First-principles data

crystal	space group	case	theory	remark	result
Ba2SrO3	Immm	(001) surface, ending in Ba over O, from the bulk band edges	HSE06	-	ionization energy 3.55 eV
SiC	-	Ca migration by the interstitial mechanism, 4H, charge +2	RPA+ on r2SCAN's orbitals	this method missed its lab check	Em in the (0 0 1) plane 2.86 eV
antipolar orthorhombic ZrO2	-	(001) surface, O termination above Zr	r²SCAN	-	calculated band gap at the surface 3.99 eV
SrMgB2O5	P21/c	Li on Sr's site	DD-RSH-CAM	further charges may be stable	trap level Et − Ev (0/-) 2.44 eV; trap depth Ec − Et (0/-) 6.55 eV